Computed values

Compound  Symmetry  System  Functional  Remark  Result
cubic diamond (carbon)  -  W interstitial (W_i)  DD-RSH-CAM  a lower state may be missing; not converged with the cell's size; this method missed its lab check on levels  0–0 transition energy for electron capture starting from charge state +1 4.50 eV; reorganisation energy λ for electron capture by a centre of charge +1 0.43 eV; ⟨ħω⟩ (e⁻ capture, initial q = +1) 102 meV; lower bound on the Huang–Rhys factor S for electron capture in charge state +1 4.3; classical CC-diagram barrier to nonradiative electron trapping by a defect of charge +1 9.54 eV; luminescence peak if a centre of charge +1 captures an electron radiatively 4.07 eV
Al7BN8  Cm, monoclinic  substitutional Sn impurity at the Al site (Sn_Al), ordered alloy, Wyckoff position 4b, coordinated by 4 N at an average distance of 1.90 Å  DD-RSH-CAM  a charge may not be stable; this method missed its lab check on levels  zero-phonon energy for hole capture at a centre of charge 0 4.40 eV; Franck–Condon relaxation energy on hole trapping by the 0 charge state 1.29 eV; average phonon energy ⟨ħω⟩ for hole trapping at a defect of charge 0 77 meV; lower-bound estimate of the Huang–Rhys parameter S for hole trapping in charge state 0 16.8; classical nonradiative hole-trapping barrier (defect charge 0 before capture) 1.87 eV; E_em (radiative h⁺ capture, initial charge 0) 3.11 eV